[RPBE on rescaled r2SCAN geometries] HfN in Fm-3m, No. 225, Br bound to the Hf vacancy, 6 N and 4 Hf around Br, counting Hf vacancy formation relative to pure Hf, Br supplied by HBr with loss of H₂ (remark: not checked against measurements): E_sol (no ZPE) = 6.81 eV, energy of solution corrected for zero-point vibrations using r2SCAN frequencies = 6.83 eV
[optB86b-vdW on r2SCAN geometries] AuAl₂ in Fm-3m, No. 225, W_{Al}, rich limits from the elemental reference phases or the onset of spontaneous vacancy formation, neglecting secondary compound phases (remark: not checked against measurements): solution energy of W under Au-rich conditions, relative to bulk W = 2.66 eV, solution energy of W under Al-rich conditions, relative to bulk W = 3.32 eV
[DFT-r2SCAN] NbSi₂ in P6₂22, No. 180, vanadium dopant on a Si site (remark: not checked against measurements): defect formation energy of dissolved V, chemical potentials fixed by bulk V and bulk Si = 1.50 eV
[RPBE on rescaled r2SCAN geometries] MoSi₂ in I4/mmm, No. 139, O bound to the Si vacancy, O coordinated by 2 Si and 1 Mo, vacancy formation energy included, O referenced to O₂ gas and removed Si to elemental Si (remark: not checked against measurements; vacancy energies converge slowly with the cell's size in this crystal): E_sol (no ZPE) = 1.62 eV, energy of solution corrected for zero-point vibrations using r2SCAN frequencies = 1.64 eV
[DFT-r2SCAN] RuO2 in P42/mnm, Ar trapped at a vacancy of O, Ar next to 3 Ru and 9 O, including the vacancy's formation, Ar taken from Ar gas, removed O referred to the pure element (remark: not checked against measurements; run without spin, though r2SCAN would give the crystal moments): E_sol (no ZPE) = 7.01 eV, ZPE-corrected solution energy = 7.06 eV
[HSE06 on r2SCAN geometries] Ir atom inserted into amorphous GeS₂, q = +3, midgap Fermi level, mean over the most stable site in each supercell (remark: not checked against measurements; a learned potential made the glass; the guest binds to a flaw of the glass in some cells): solution energy relative to an isolated Ir atom = -3.47 eV
[PBEsol on rescaled r2SCAN geometries] Mo₂C in Pbcn, No. 60, O bound to the Mo vacancy, vacancy creation plus O insertion beside 5 Mo and 2 C, H₂O dissociating to supply O and give off H₂, removed Mo at the pure element's chemical potential (remark: not checked against measurements; a lower form may have been missed): E_sol (no ZPE) = 3.92 eV, energy of solution corrected for zero-point vibrations using r2SCAN frequencies = 3.71 eV
[PBEsol on r2SCAN geometries] RuSi in Pm-3m, No. 221, Pd_{Ru} (remark: not checked against measurements; may not be converged with the cell's size): defect formation energy of dissolved Pd, chemical potentials fixed by bulk Pd and bulk Ru = 1.42 eV
[optB86b-vdW on r2SCAN geometries] Ti₃SiC₂ in P6₃/mmc, No. 194, Au_{C} (remark: not checked against measurements): Au impurity formation energy, referenced to bulk Au and diamond = 5.67 eV
[DFT-r2SCAN] RhAl in Pm-3m, No. 221, Ge_{Rh} (remark: not checked against measurements): defect formation energy of dissolved Ge, chemical potentials fixed by bulk Ge and bulk Rh = 4.04 eV
[PBEsol on r2SCAN geometries] IrSi in Pnma, No. 62, Rh_{Ir} (remark: not checked against measurements): defect formation energy of dissolved Rh, chemical potentials fixed by bulk Rh and bulk Ir = -0.37 eV
[DFT-r2SCAN] Pd₂Si in P-62m, No. 189, Cuᵢ (remark: not checked against measurements): solution energy of Cu relative to bulk Cu = 0.30 eV